Computed values

* In4Bi3Sb (P4mm): HSE06, intrinsic part, bands filled at 300 K spin-Hall conductivity (SHC) at the HSE06 level 679 ħ/e S/cm, unconventional spin Hall conductivity (HSE06, spin polarisation along the spin flow) 267 ħ/e S/cm
* cubic ZnV4Se8 (F-43m), temperature: 300: r2SCAN meta-GGA Γ_4ph/Γ_total of heat-carrying phonons at 300 K (r2SCAN, BTE) 2.8 %, MFP below which phonons contribute 50% of κ_lat at 300 K (r²SCAN, BTE) 156.4 nm
* tetragonal Be2SeS (P-4m2), temperature: 300: Boltzmann equation in r²SCAN average κ_L (r2SCAN, 300 K) 77.9 W/(m K), smallest eigenvalue of the κ_L tensor at 300 K (r2SCAN-BTE) 62.06 W/(m K), κ_L anisotropy (max/min) at 300 K from the r²SCAN phonon BTE 1.38, mean ratio of phonon line width to phonon frequency at 300 K (DFT-BTE, r2SCAN) 0.28 %, proportion of κ_L due to wave-like phonon tunnelling at 300 K (Boltzmann equation, r2SCAN) 0.08 %
* rhombohedral K4BeP2 (R-3m): r2SCAN meta-GGA B_0 19 GPa
* MgZrH4 (R-3m): r2SCAN meta-GGA formation energy -0.4 eV/atom
* rhombohedral In3O3N (R3m): HSE06 hybrid DFT calculated energy gap 1.1 eV
* TiNbAlB6 (P-6m2): r2SCAN meta-GGA density 4.95 g/cm^3, E_compound − E_competing phases 31 meV/atom, cohesive energy 6.37 eV/atom, DOS at the Fermi level 0.17 per eV per atom
* monoclinic Cs2RbAsTe3 (C2/c): HSE06 hybrid DFT calculated lowest direct bandgap 1.45 eV
* RbBePO4 (Pna21), (011) surface: r2SCAN meta-GGA surface energy σ 0.7 J m⁻²
* ZnAl5 (P63/mmc): r2SCAN meta-GGA formation energy 0.0 eV/atom
* cubic CaY6Bi2MgSe6 (Fm-3m): r²SCAN+rVV10, from the optical spectrum conduction-electron plasma energy 3.96 eV
* tetragonal Zn2OSe (I-42d): HSE06 hybrid DFT calculated lowest direct bandgap 1.76 eV, density 5.63 g/cm^3, E_compound − E_competing phases 110 meV/atom